With DFT (PBEsol), we obtain for CoCu2 [#164] (+3% (0001) biaxial strain) an orbital magnetic moment of the most magnetic element of 0.078 μ_B, an E_strained − E_unstrained of 21.21 meV/atom and a mean in-plane stress σ_∥ (positive = tensile) of 9.717 GPa.
With r2SCAN meta-GGA, we obtain for CoNi2 [#63] a longitudinal acoustic velocity (polycrystalline average) of 6.116 km/s, a polycrystalline transverse sound velocity of 3.207 km/s and a Debye temperature from elastic constants of 486.1 K.
Calculations on F6PbSr [#148] with HSE06 hybrid DFT yield an average electron effective mass of 0.91 m0.
With evGW0@r2SCAN, we obtain for an isolated sheet of Ge2SeTe (uniaxial strain of +3% parallel to the shortest primitive vector) a theoretical bandgap of 1.00 eV.